When a 2-atom Cu cluster adsorbed on Si(111) whose top Si atoms each carry one CH3 (lowest-lying isomer found, unreacted with the support) is calculated with HSE06+D3(BJ)//r2SCAN+rVV10 (remark: the same calculation in r2SCAN+rVV10 missed its lab check; an atom lies within the surface; may include a change of the surface itself; the lowest form lies wholly beneath the top layer; a much lower form may have been missed; the flat form isn't level), the per-atom dissociation energy of the supported cluster into isolated adatoms is 0.05 eV, the dissociation energy for loss of one atom as an isolated adatom is 0.09 eV and the average binding energy per atom of the supported cluster, free-atom reference (positive = bound) is 1.86 eV.